When a Ga atom (bonded to 4 O; 3.55 Å from the defect) at interstitial H (charge +1; as a hydroxyl; nearest metals Ga at 2.3 Å, Zn at 2.5 Å, Ga at 2.7 Å, In at 2.7 Å and Ga at 3.0 Å) in amorphous multicomponent oxide with In, Ga and Zn cations in a mole ratio of 3:2:1 is calculated with HSE06 on r2SCAN geometries (remark: such values missed their lab check; a learned potential made the glass), the ⁷¹Ga QCC (C_Q) is 21.4 MHz.